Fe1 V1 W1 (P4/nmm) | r2SCAN + spin-orbit coupling | magnetocrystalline anisotropy constant -5.26 MJ/m³ | magnetocrystalline energy -0.68 meV per magnetic atom | spin contribution to the magnetization 0.46 T
Ta2FeIr9 (P4/mmm) | r2SCAN + spin-orbit coupling | magnetocrystalline anisotropy constant -5.27 MJ/m³ | magnetocrystalline energy -5.7 meV per magnetic atom